Computed values

Compound, Space group, Case, Functional, Remark, Result
ordered Cd0.75Zn0.25Se, C2/m, -, HSE, -, calculated electronic band gap 0.7 eV
BiSbSe3, C2/m, -, GGA-PBEsol, -, average DOS within approximately ±0.2 eV of the Fermi level 0.096 states/eV per atom
Pd7Cd, Fm-3m, +1.2% biaxial strain in the (110) plane, HSE, -, calculated electronic band gap 0.0 eV
RuLaSrBaO6, F-43m, -, GGA-PBEsol, not the ground state, volume 15 A^3/atom
VGe2, P6222, -, GGA-PBEsol, -, bulk modulus B 150 GPa
Ta5Al, C2/m, -, GGA-PBEsol, without LO-TO splitting, highest phonon wavenumber at q = 0 (without LO–TO splitting) 309 1/cm
Al2ZrN, Cmmm, -, r²SCAN, doubtful, mean Fermi speed 5.086 10⁵ m/s
CSe2 (carbon diselenide), Pa-3, -, r2SCAN+rVV10, -, ρ_calc 5.467 g cm⁻³; average nearest-neighbor distance 2.406 Å; a 5.911 Å; shortest distance between carbon and a neighbouring atom 2.468 Å
ZnCu2SiS3Te, Cc, -, PET-OMat-S (machine-learned potential), -, Voigt–Reuss–Hill shear modulus 27.36 GPa; Young's modulus (Voigt–Reuss–Hill average) 71.90 GPa; maximum phonon frequency at Γ (simulation cell) 451.9 1/cm; total energy with respect to the Cm configuration with 50% unlike-atom pairs 22.07 meV/atom; VRH Poisson's ratio 0.314; polycrystalline longitudinal elastic wave velocity v_l 4.728 km s⁻¹
NiPt2Nb, I4/mmm, -, HISS, without LO-TO splitting, highest phonon wavenumber at q = 0 (without LO–TO splitting) 214 1/cm
ordered SnSe0.75Te0.25, -, 2D sheet, GGA-PBEsol, doubtful, average electron effective mass 0.08 m_0
CdAg3, P63/mmc, -, WC, -, calculated electronic band gap 0.0 eV
MoW2Se6, P-6m2, under biaxial strain of +0.75% in the (0001) plane, PET-MAD-S 1.6+D3(BJ) (machine-learned potential), -, volume 21 A^3/atom
CuCl2 (copper(II) chloride), -, "2D sheet, uniaxial ΔL/L_0 = -1.2% along the in-plane direction orthogonal to a shortest lattice vector", r²SCAN, -, transverse in-plane strain ε_trans 0.092 %
In2Cr5Ti, P-4m2, -, PET-OMat-S (machine-learned potential), without LO-TO splitting, highest phonon wavenumber at q = 0 (without LO–TO splitting) 263 1/cm
Al5Co2Ta, I4/mmm, under 6 GPa, EAM (force field), doubtful: it relaxed to a cell whose proportions differ from the given one's by over 8%, bulk modulus B 150 GPa
ordered W0.5Mo0.5SSe, P-6m2, -, r2SCAN+rVV10, -, enthalpy of formation -0.8 eV/atom
BaAg2TiTeS2Se, P1, -, DFT-LDA, -, hole effective mass m_h* harmonically averaged over directions 0.654 m_0
MnFe3, Pmma, +3% uniaxial strain along [100], r²SCAN, -, "average DOS within approximately ±0.2 eV of the Fermi level 0.732 states/eV per atom; electron spin polarization in an energy window around E_F -61.11 %; largest local magnetic moment (spin contribution) 3.602 μ_B; strain energy per atom 0.103 meV/atom; uniaxial stress (+ tensile, − compressive) -0.633 GPa"
W7Ta, Immm, -, PET-MAD-S 1.6 (machine-learned potential), -, softest optical mode frequency at q = 0 (negative if unstable) 91.44 1/cm
InNaGeS4, I-4, -, GGA-PBEsol, doubtful, elastic constant C44 9.92 GPa
RuCoO3, R-3, -, GGA-PBEsol, -, ρ_calc 7.393 g cm⁻³; average nearest-neighbor distance 1.901 Å; a 4.821 Å; c lattice constant 13.93 Å; average Co-site bond length (6 nearest neighbors) 1.913 Å
C7H3ClN2O2, P-1, -, HSE06+D3(BJ), -, calculated electronic band gap 3.8 eV
Ti3Fe4Si, Im-3m, under 15 GPa, PET-OMat-S (machine-learned potential), -, volume 11 A^3/atom